First-principles data

According to SG4, a (110) slab of NH$_{4}$At (P-43m) (15.4 Å film) (remark: doubtful: it includes the strain energy of another functional's geometry) has a surface energy of 0.12 J m-2.
At the DFT (r2SCAN) level, a (010) slab of Mg$_{2}$Pt$_{3}$Pd$_{8}$ (P-1) (11.8 Å film) shows a mean nearest-neighbour distance of 2.705 Å, a z$_{max}$ − z$_{min}$ of the slab's atomic positions of 11.11 Å and a shortest interatomic distance of 2.660 Å.